C16 Zr2Rh, Au on the Rh site, 1 of 8 replaced by LDA (remark: doubtful: it includes the strain energy of another functional's geometry) => substitution energy 0.29 eV
orthorhombic barium zinc oxysulfide in No. 63, Sr on the Ba site, 1 of 8 replaced by GGA-PBEsol => substitution energy 0.15 eV
monoclinic MnZnS2 in No. 8, Mg on the Zn site, 1 of 8 replaced by MACE-MPA-0 (machine-learned potential) => substitution energy -1.25 eV
orthorhombic Hf2ZrTiN4 in No. 47, Cl on the N site (next to 4 Hf and 2 Ti), 1 of 16 replaced by GGA-PBEsol => substitution energy 4.57 eV
monoclinic In3GaN4 in No. 6, Al on the Ga site, 1 of 4 replaced by LDA => substitution energy -1.77 eV
rhombohedral MgZrN2 in No. 166, In on the Mg site, 1 of 7 replaced by GGA-PBE => substitution energy 3.01 eV
monoclinic ZrTiGe2Si2 in No. 5, Al on the Si site (14-fold site), 1 of 12 replaced by r²SCAN => substitution energy 0.16 eV
Hf2TiSe6 in P-3m1, V substituting for Ti, 1 in 4 by PBE+D3(BJ) => substitution energy 1.68 eV
orthorhombic disilicon dinitride oxide in No. 36, As on the O site, 1 of 6 replaced by GGA-PBE => substitution energy 6.74 eV
tetragonal LiFeP in No. 129, As on the P site, 1 of 8 replaced by GGA-PBE => substitution energy 0.69 eV
CsEuSi4 in Pmmm, Sn substituting for Si (8-fold site), 1 in 16 by r²SCAN (remark: doubtful: it includes the strain energy of another functional's geometry) => substitution energy -0.23 eV
rhombohedral GaAlP2 in No. 160, N on the P site (next to 3 Al and 1 P), 1 of 14 replaced by MACE-MPA-0 (machine-learned potential) => substitution energy 0.02 eV
tetragonal hafnium silicon telluride in No. 129, Se on the Te site, 1 of 8 replaced by PET-OMAD-S (machine-learned potential) (remark: doubtful: it includes the strain energy of another functional's geometry) => substitution energy -0.81 eV
delafossite PdCoO2 in R-3m, P substituting for O, 1 in 14 by r²SCAN (remark: doubtful: it includes the strain energy of another functional's geometry) => substitution energy 3.83 eV
hexagonal TaNb4N5 in No. 187, S on the N site (site 1 of 3), 1 of 20 replaced by PET-OMat-S (machine-learned potential) => substitution energy 2.47 eV
orthorhombic silicon disulfide, O on the S site, 1 of 24 replaced by PBE+D3(BJ) => substitution energy -2.40 eV